Computed values

near-interfacial oxygen vacancy in the Al₂O₃/Ge(001) system (in amorphous Al₂O₃, 0.4 Å from interface 1 (Al₂O₃ on the top Ge(001) surface), site bonded to 1 Al and 2 Ge) was studied in HSE06 (remark: one site in one model; the carrier is trapped on other atoms nearby; its rebonding leaves an atom further out short of a bond), where its spin-only total magnetic moment of the supercell, charge state -1 equals 1 μB, its shortest Ge-Al distance across the vacancy in charge state -1 equals 3.29 angstrom and its maximum on-site spin moment from Hirshfeld partitioning, on Ge, charge state -1 equals 0.28 μB. Within HSE06, V_O near the interfaces of a Hf₀.₅Zr₀.₅O₂/SiO₂ bilayer on Si(001) (0.6 Å into the amorphous SiO2 from interface 2, the first interface of SiO2 with Hf0.5Zr0.5O2, at a site bonded to 2 Si) (remark: one site in one model) is found to have a spin-only total magnetic moment of the supercell, charge state 0 of 0.00 μB and a minimum silicon–silicon separation across the vacancy in the 0 charge state of 2.40 angstrom. Within HSE06, an In dangling bond (backed by two P and one O) with Si in place of the In near the interface of Al2O3 on In-terminated InP(001) (InP side, 0.4 Å from interface 1, i.e. the upper (001) face of InP with cation termination meeting Al₂O₃) (remark: one site in one model) is found to have a spin-only total magnetic moment of the supercell, charge state 0 of 0.00 μB, a minimum bond length at the Si atom (Si–O bond), charge state 0 of 1.711 angstrom and a Q(Si) from IAO analysis, charge state 0 of 0.55 e. an O vacancy near the interface of SiO2 on Si0.5Ge0.5(001) strained to Si (1.8 Å into the amorphous SiO2 from interface 1, at a site bonded to 2 Si) was studied in HSE06 (remark: one site in one model), where its spin-only total magnetic moment of the supercell, charge state 0 equals 0.00 μB and its minimum silicon–silicon separation across the vacancy in the 0 charge state equals 2.46 angstrom. Within HSE06-D3(BJ) on r2SCAN+rVV10 geometries, one fluorine atom on free-standing monolayer hexagonal BN with a four-atom pore made by removing one N and its three neighbours (atom at the site where it lands) (remark: bonds of the sheet break open) is found to have a total spin magnetic moment of 1 μB and a theoretical Γ–Γ electronic gap with 68 membrane atoms per supercell of 1.90 eV. Within HSE06, an O vacancy with added H near the interface of amorphous Hf0.5Zr0.5O2 on amorphous SiO2 (0.3 Å into the amorphous Hf0.5Zr0.5O2 from interface 1) (remark: one site in one model; its depth differs with its charge) is found to have a spin-only total magnetic moment of the supercell, charge state -1 of 0.00 μB, a minimum bond length at the H atom (H–Zr bond), charge state -1 of 1.984 angstrom and a Q(H) from IAO analysis, charge state -1 of -0.28 e. Within HSE06, substitutional Ti at the Si site near the interface between SiO₂ and the polar faces of 4H-SiC (within the 4H-SiC layer, 1.3 Å from its C-polar (000-1) face adjoining SiO₂ at interface 2, site bonded to 4 C) (remark: one site in one model; its depth differs with its charge) is found to have a spin-only total magnetic moment of the supercell, charge state -3 of 1 μB, a minimum bond length at the Ti atom (Ti–O bond), charge state -3 of 1.903 angstrom, a Q(Ti) from IAO analysis, charge state -3 of 1.19 e and a maximum on-site spin moment from Hirshfeld partitioning, on Ti, charge state -3 of 0.80 μB. an O vacancy with added H and F near the interface of Si4O5N2 on Si(001) (d_int = 0.3 Å (in a-Si₄O₅N₂, from interface #1)) was studied in HSE06 (remark: one site in one model; its depth differs with its charge), where its spin-only total magnetic moment of the supercell, charge state 0 equals 0.00 μB. one S atom on free-standing bicrystalline graphene with a 21.8° misorientation (pentagon-heptagon tilt boundary) (at the transition state for permeation) was studied in r2SCAN+rVV10 (remark: bonds of the sheet break open), where its total spin magnetic moment equals 0.00 μB. Within HSE06, a Ge DB (O_3 back-bonds) with added F near the GeO₂/Ge(111) interface (d_int = 5.9 Å (in a-GeO₂, from interface #2)) (remark: one site in one model) is found to have a spin-only total magnetic moment of the supercell, charge state 0 of 0.00 μB, a minimum bond length at the F atom (F–Ge bond), charge state 0 of 1.701 angstrom and a Q(F) from IAO analysis, charge state 0 of -0.51 e. near-interfacial oxygen vacancy in the SiO₂/Ge(001) system (a-SiO₂ side, 5.3 Å from interface 2, site with 2 Si nearest neighbors) was studied in HSE06 (remark: one site in one model), where its spin-only total magnetic moment of the supercell, charge state 0 equals 0.00 μB and its minimum silicon–silicon separation across the vacancy in the 0 charge state equals 2.33 angstrom. Within HSE06, an O vacancy near the Al₂O₃/As-terminated In₀.₅Ga₀.₅As(001) interface (1.8 Å into amorphous Al₂O₃ from interface 1, the upper As-terminated In₀.₅Ga₀.₅As(001) face against Al₂O₃, site bonded to 4 Al) (remark: one site in one model) is found to have a spin-only total magnetic moment of the supercell, charge state -2 of 0.00 μB and a minimum aluminum–aluminum separation across the vacancy in the -2 charge state of 2.47 angstrom. a single oxygen vacancy with an added SH unit near the amorphous SiO₂/amorphous InGaZnO₄ heterointerface (d_int = 0.8 Å (in a-InGaZnO₄, from interface #1)) was studied in HSE06 (remark: one site in one model; the passivant doesn't stay bonded at the defect), where its spin-only total magnetic moment of the supercell, charge state +1 equals 0.00 μB. Within HSE06, Sn_Ga with added F near the a-HfO₂/a-InGaZnO₄ interface (d_int = 2.9 Å (in a-InGaZnO₄, from interface #1)) (remark: one site in one model; its depth differs with its charge) is found to have a spin-only total magnetic moment of the supercell, charge state 0 of 0.00 μB. Within HSE06, near-interfacial V_O in an amorphous La₂O₃/SiO₂ bilayer, both layers amorphous (a-La₂O₃ side, 4.9 Å from interface 1, site with 4 La nearest neighbors) (remark: one site in one model) is found to have a spin-only total magnetic moment of the supercell, charge state +1 of 1 μB, a minimum lanthanum–lanthanum separation across the vacancy in the +1 charge state of 4.68 angstrom and a maximum on-site spin moment from Hirshfeld partitioning, on La, charge state +1 of 0.24 μB. Within HSE06, a Si monovacancy in the vicinity of the Si₀.₇₅Ge₀.₂₅(110)/SiO₂ interface with Si₀.₇₅Ge₀.₂₅ biaxially strained to the Si lattice parameter (z = 0.8 Å into Si₀.₇₅Ge₀.₂₅, with z = 0 at interface 2, site surrounded by 1 O and 3 Si nearest neighbours) (remark: one site in one model; its rebonding leaves an atom further out short of a bond) is found to have a spin-only total magnetic moment of the supercell, charge state +1 of 1 μB, a shortest O-Si distance across the vacancy in charge state +1 of 1.65 angstrom and a maximum on-site spin moment from Hirshfeld partitioning, on Si, charge state +1 of 0.51 μB. Within HSE06, a near-interface V_Si in the HfO₂/SiO₂/Si(110) gate stack (4.4 Å into the Si from interface 4, the lower (110) face of Si against SiO2, at a site bonded to 4 Si) (remark: one site in one model) is found to have a spin-only total magnetic moment of the supercell, charge state -1 of 1 μB, a minimum silicon–silicon separation across the vacancy in the -1 charge state of 2.70 angstrom and a maximum on-site spin moment from Hirshfeld partitioning, on Si, charge state -1 of 0.41 μB. Within HSE06, near-interfacial nitrogen vacancy in the Si₃N₄/Si(111) system (a-Si₃N₄ side, 1.2 Å from interface 1, site with 3 Si nearest neighbors) (remark: one site in one model) is found to have a spin-only total magnetic moment of the supercell, charge state 0 of 1 μB, a minimum silicon–silicon separation across the vacancy in the 0 charge state of 2.65 angstrom and a maximum on-site spin moment from Hirshfeld partitioning, on Si, charge state 0 of 0.49 μB. Within HSE06, the N_O substitutional defect near the SiO₂/GaN interface, polar-face model (2.0 Angstrom into the amorphous SiO₂ layer from interface 2, the N-face (000-1) GaN/SiO₂ interface, site bonded to 1 Ga, 1 Si) (remark: one site in one model) is found to have a spin-only total magnetic moment of the supercell, charge state +2 of 1 μB, a minimum bond length at the N atom (N–O bond), charge state +2 of 1.330 angstrom, a Q(N) from IAO analysis, charge state +2 of -0.29 e and a maximum on-site spin moment from Hirshfeld partitioning, on N, charge state +2 of 0.57 μB. Within HSE06, an O vacancy with added H near the interface of monoclinic HfO2(001) on amorphous SiO2 (0.6 Å into the amorphous SiO2 from interface 1) (remark: one site in one model) is found to have a spin-only total magnetic moment of the supercell, charge state +1 of 0.00 μB, a minimum bond length at the H atom (H–Si bond), charge state +1 of 1.514 angstrom and a Q(H) from IAO analysis, charge state +1 of -0.24 e. a vacant Ge site near the boundary between HfO₂ and a Ge(001) substrate (Ge side of interface 1 (upper Ge(001) face adjoining HfO₂), depth 3.2 Å, site with 4 Ge neighbors) was studied in HSE06 (remark: one site in one model), where its spin-only total magnetic moment of the supercell, charge state +2 equals 0.00 μB and its minimum germanium–germanium separation across the vacancy in the +2 charge state equals 3.34 angstrom. one carbon atom on free-standing monolayer hexagonal BN with a Stone–Wales defect (the relaxed defect's two sides differ, and one is called the upper, at its deepest site) was studied in RPBE-D3(0) on r2SCAN+rVV10 geometries (remark: bonds of the sheet break open; new bonds form within the sheet; the atom heals the defect; a lower state that displaces an atom of the sheet isn't counted), where its total spin magnetic moment equals 2 μB. an O vacancy with added N near the HfO₂/GaN(0001) interface (interface 1 between GaN (Ga face, (0001)) and amorphous HfO₂, 0.8 Å into the HfO₂) was studied in HSE06 (remark: one site in one model), where its spin-only total magnetic moment of the supercell, charge state -1 equals 0.00 μB, its minimum bond length at the N atom (N–Ga bond), charge state -1 equals 1.829 angstrom and its Q(N) from IAO analysis, charge state -1 equals -0.90 e. a Si-site vacancy close to the SiO₂/Si₀.₂₅Ge₀.₇₅(001) interface with relaxed Si₀.₂₅Ge₀.₇₅ (z = 8.0 Å into Si₀.₂₅Ge₀.₇₅, with z = 0 at interface 1, site surrounded by 3 Ge and 1 Si nearest neighbours) was studied in HSE06 (remark: one site in one model), where its spin-only total magnetic moment of the supercell, charge state -4 equals 0.00 μB and its minimum germanium–germanium separation across the vacancy in the -4 charge state equals 3.04 angstrom.